Formula; Symmetry; Case; Theory; Remark; Result
(2×1)-reconstructed silicon (100) surface with one chlorine atom bonded to each dimer atom; -; one impact of a neutral 75 eV Ar atom, incident along the normal, aimed at a point 0.1 Å from the highest Si atom, on a line that passes 0.75 Å from Cl 1.9 Å above the top and 0.10 Å from Si at the top, slab at 0 K, depths below the host's highest atom, negative above it; r2SCAN molecular dynamics; one trajectory, not a mean; "instantaneous slab kinetic energy (t = 434 fs) 15.17 eV; instantaneous slab kinetic energy (t = 518 fs) 13.18 eV"
m-ZrO₂; -; Si_Zr–Ti_Zr, charge +1, spin 1/2, about C1 symmetry, nucleus: O with 3 Zr at 2.12 to 2.24 Å and 1 O at 2.14 Å, with the most spin; r2SCAN on HSE06 geometries; "a lower, rearranged state exists; in a test radical the isotropic part was over 25% off the all-electron value"; "isotropic hyperfine interaction with the oxygen-17 nucleus -105 MHz; ¹⁷O anisotropic HFCC A_aniso (A∥ = A_iso + 2A_aniso) -85.2 MHz"
initially bare W(110), then modified (added Cl: 4.7 per nm²); -; recoil ejection of W from the surface, kick along the outward normal to the W atom, which has 10 W-W and 2 W-Cl bonds to the surface and lies 1.83 Å below the highest atom, 0.85 nm² cell at 0 K; r2SCAN; "this method missed its lab check on differences between elements' cohesive energies; the free atom's calculated spin isn't the real one's"; energy required to fully detach neutral W without re-optimisation of any atomic positions 9.29 eV
pristine RuAl(110); -; ordered monolayer of the amine C4H11N (R-NH2 → RNH2*, R = butyl); rev-vdW-DF2; "not checked against measurements; r2SCAN+rVV10's magnetism here may be an artefact; a small difference, which magnifies errors"; "energy change per molecule added on taking the packing density from 3.19 to 3.99 per nm² (negative if energy is released) -0.9 eV; energy change per molecule added on taking the packing density from 3.99 to 5.32 per nm² (negative if energy is released) -0.8 eV"
vacancy-compensated Y-doped Hf₀.₅Zr₀.₅O₂ (monoclinic, P21/c) with 12.5% Y on cation sites and 3.12% vacancies on O sites; -; clamped to the polar phase's (111) plane at +2% biaxial strain, in its own lowest orientation, one quasi-random Hf14Zr14Y4O62 cell; HSE06 on r2SCAN+rVV10 geometries; "not checked against measurements; the polar phase is strongly distorted"; ΔE vs. polar Pca21 film 14.1 meV per formula unit
amorphous In-Ga-Zn-O (In:Ga:Zn = 5:1:6); -; O atom (of those within 4 Å) whose 1s level changes most at an O vacancy (charge +2); HSE06 ΔSCF on r2SCAN geometries; "not checked against measurements; a learned potential made the glass; some sites aren't minima in HSE06; some sites include a lasting rearrangement of the glass"; site-to-site variation (1σ) in the O 1s core-level shift across 28 sites 0.47 eV
amorphous In-Ga-Zn oxide (In:Ga:Zn = 2:3:1); -; "O atom (of a hydroxyl; neighbours Ga at 1.91 Å (which has 5 O), In at 2.16 Å (6 O); H at 0.979 Å; 0.98 Å from the defect) at interstitial H (charge +1; as a hydroxyl; nearest metals Ga at 2.4 Å, Ga at 2.7 Å, In at 2.7 Å, Zn at 2.8 Å and Ga at 2.9 Å)"; r2SCAN with a full core hole; "such values missed their lab check; a learned potential made the glass"; "O K-edge onset energy relative to that of the same atom in the defect-free cell 2.09 eV; shift in the center of gravity of the O K-edge absorption relative to the same atom without the defect 0.86 eV"
monoclinic HfO₂; P2₁/c; Y_Hf–Hᵢ, net spin 1 μB at charge -1 and 0 μB at charge -2, in a metastable form at charge -2; r2SCAN; "one charge is never the lowest (negative U); the pair isn't bound at some charges; one charge would lose its carrier to a band; the host also self-traps holes; such energies were too low in their lab check"; vertical emission energy for recombination of a valence band hole with the defect in charge state -2 4.30 eV
wurtzite GaN; -; Fe_Ga–Zn_Ga, charge 0, spin 2, about C1 symmetry, nucleus: Ga with 4 N at 1.94 to 1.96 Å, 3.2 Å from the atom with the most spin; HSE06; the isotropic part lacks core polarization; "isotropic hf interaction constant a of ⁶⁹Ga 23.0 MHz; axial hyperfine coupling constant b of ⁶⁹Ga (with A∥ = a + 2b) 1.75 MHz"
β-ZrF4(100) with one added ZrF4 unit; -; reaction Zr* + 4 F* + SiBr4(g) → ZrF3Br(g) + SiFBr3(g) at the added Zr atom (originally bonded to 6 F), 1.54 nm² cell; ωB97M-V//r2SCAN+rVV10; r2SCAN+rVV10 missed its lab check on which materials etch; ΔE_rxn per atom removed (overall reaction) 1.72 eV
low quartz (SiO₂); -; B_Si–Liᵢ, charge +1, spin 1/2, about C1 symmetry, nucleus: B with 3 O at 1.35 to 1.41 Å, part of the defect, 2.49 Å from the atom with the most spin; PBEsol on HSE06 geometries; -; "¹¹B Fermi contact term A_iso -1.13 MHz; ¹¹B anisotropic hyperfine constant b (A∥ = a + 2b) 0.85 MHz; CQ(¹¹B) 3.22 MHz; Voronoi spin population of the atom -0.003 electrons"
gas-phase abstraction step Al(CH₃CH(CH₃)O)(CH₃)₂ + Cl → Al(CH₃CH(CH₂)O)(CH₃)₂ + HCl; -; -; ωB97M-V//ωB97X-D3(BJ); -; "enthalpy of reaction at 298 K -2.4 kJ mol⁻¹; Gibbs free energy change for the reaction at 100 °C and 1 bar -10.9 kJ mol⁻¹; Gibbs free energy change for the reaction at 200 °C and 1 bar -13.6 kJ mol⁻¹; Gibbs free energy change for the reaction at 300 °C and 1 bar -16.4 kJ mol⁻¹; Gibbs free energy change for the reaction at 400 °C and 1 bar -19.3 kJ mol⁻¹"
gas-phase dissociation S(OH)(OtBu)⁺ → S(OtBu)⁺ (as loosely held pieces) + OH; -; -; ωB97M-V//ωB97X-D3(BJ); not checked against measurements; ΔE_diss(0 K) 3.04 eV
reaction Rh(C2H4)2(acac)* → Rh(C2H4)2* + acac* on Rh(111) precovered with 5.1 C2H5 per nm²; -; 1.57 nm² cell, acac: acetylacetonate; harmonic transition-state theory on RPBE//rev-vdW-DF2; "DFT didn't follow the whole path; may be too fast, as any rise to the separated fragments isn't counted"; common logarithm of the reaction probability per surface collision from the gas phase at 300 °C, layer blocking not included -43.4
short-circuited Mo(110)/Pca2_1-Hf₀.₅Zr₀.₅O₂(001)/Mo(110) heterostructure; -; 8 cation planes thick, ordered alloy, bcc Mo strained to fit the film, abrupt single-domain model, polarization counted from cubic fluorite, with 1/2 O removed for each outermost cation at its top interface, at the bottom electrode; RPBE on r2SCAN+rVV10 geometries; "the same calculation in r2SCAN+rVV10 missed its lab check; includes any change in the interface's bonding"; change in electron Schottky barrier height on polarization reversal (P away from minus toward the electrode) -0.01 eV
borosilicate glass with an atomic ratio B:Si = 4:15 (modeled as Si₃₀B₈O₇₂); -; reaction B-O + HCl → B-Cl + H-O of one molecule with one B-O bond, at one 1.36 Å bond picked for a low transition state, with the attacked B bonded to 3 O, and the leaving O to 1 B and 1 Si at an angle of 138° to the bond, in the product; r2SCAN+rVV10; "the glass is a bond-switching model; the attacked bond doesn't fully break"; "net Bader charge of the boron atom under attack 2.36 e; AIM charge on the departing oxygen atom -1.49 e; Bader charge q of the Cl from the incoming molecule -0.74 e; AIM charge on the hydrogen atom being transferred 0.68 e"
cubic TiN; Fm3̄m; Co dopant at an Ti lattice site, cation-plane coherent TB on (111),; r2SCAN; -; "magnetic moment of the cobalt atom on the lattice site closest to the fault 2.15 μB; m_Co away from the fault (bulk-like site) 1.97 μB"
reaction Ru(PhEt)(chd)* + O* → Ru(PhEt)* + cyclo[CH(O)CH2CH2CHCHCH]* on Ru(0001) precovered with 5.0 O per nm²; -; 1.59 nm² cell, PhEt: ethylbenzene, chd: 1,3-cyclohexadiene; harmonic transition-state theory on optB88-vdW//rev-vdW-DF2; "the same calculation in rev-vdW-DF2 missed its lab check on clean surfaces' barriers; the barrier may be too high, as the path starts above the reactants' lowest state; the path may rise further; only an estimate, as no saddle converged; may be too fast, as any rise to the separated fragments isn't counted"; "log10 of the forward rate constant in s⁻¹ at 200 °C, per site at unit coverages -11.8; log10 of the forward rate constant in s⁻¹ at 300 °C, per site at unit coverages -7.1; log10 of the forward rate constant in s⁻¹ at 400 °C, per site at unit coverages -3.7"
the reaction SiH2Cl2* → SiHCl2* + H* on Si-terminated CoSi2(111) precovered with 2.7 Me-amd per nm²; -; 1.49 nm² cell, Me-amd: N,N'-dimethylacetamidinate; rev-vdW-DF2; "this method missed its lab check on clean surfaces' barriers; the layer has a lower arrangement that the search missed; the clean surface's cell may differ in width; the clean surface's value is doubtful; it binds differently on the clean surface"; ΔEa,app (covered − clean), with gas-phase reference states -0.61 eV
a shorted capacitor of polar (Pca21) Hf0.5Zr0.5O2 (001) between RuAl(110) electrodes; -; 8 cation planes thick, ordered alloy, CsCl-type RuAl strained to fit the film, abrupt single-domain model, polarization counted from cubic fluorite, with 1/2 O removed and 1/2 N added for each outermost cation at its top interface, polarized toward the top interface; RPBE on r2SCAN+rVV10 geometries; not checked against measurements; out-of-plane electric field in the film (negative when opposite to the polarization) 0.3 MV/cm
amorphous In-Ga-Zn oxide (In:Ga:Zn = 3:1:2); -; "O atom (bonded to 2 In and 2 Zn; 3.45 Å from the defect) at interstitial H (charge -1; as a hydroxyl; nearest metals Ga at 2.6 Å, In at 2.7 Å, In at 2.7 Å, Zn at 2.8 Å and Zn at 2.8 Å)"; r2SCAN; "not checked against measurements; a learned potential made the glass; metals trap two of the electrons, and in HSE06 such forms are almost never as stable as charge +1; includes a lasting rearrangement of the glass; without the cell's charged background, about 0.2 eV higher per unit of positive charge; with the core hole its sign may differ"; "initial-state oxygen 1s core-electron binding energy minus its mean value in the film without defects -0.47 eV; initial-state contribution to the O 1s binding energy shift, referenced to the same atom with no defect present -0.37 eV"
amorphous In-Ga-Zn-O (In:Ga:Zn = 1:1:4); -; "Zn atom (bonded to 4 O; to 5 O without the defect; 2.70 Å from the defect) at interstitial H (charge -1; as a hydroxyl; nearest metals Zn at 2.3 Å, Zn at 2.7 Å, Zn at 2.7 Å, Ga at 2.8 Å and In at 2.8 Å)"; LAK on r2SCAN geometries; "such values missed their lab check; a learned potential made the glass; metals trap two of the electrons, and in HSE06 such forms are almost never as stable as charge +1; includes a lasting rearrangement of the glass"; ⁶⁷Zn NQCC (C_Q) 24.8 MHz
trigonal Ta₂C; P3̄m1; platinum impurity atoms dissolved, rich limits set by the pure elements or spontaneous vacancies, ignoring other compounds; PBEsol on r2SCAN geometries; "the same calculation in r2SCAN missed its lab check; this route is in doubt"; "equilibrium Ea for Ta-vacancy-assisted diffusion from the ground-state site, Ta-rich 7.47 eV; equilibrium Ea for Ta-vacancy-assisted diffusion from the ground-state site, C-rich 6.47 eV"
reaction SiH3CH3* → CH3* + SiH3* on Ni-terminated δ-Ni2Si(100) (axes b < a < c) precovered with 5.7 Cl per nm²; -; 1.05 nm² cell; rev-vdW-DF2; "the layer rearranges into a higher form than its reference, and a lower one may exist; the barrier may be too low, as DFT didn't follow the whole path"; "dTS(C-Si), breaking bond 2.14 Å; ν_imag of the transition state (magnitude, slab frozen) 65 cm-1; net Bader charge of the adsorbate at the transition state 0.15 e; zero-point vibrational energy correction to the forward reaction barrier 0.00 eV"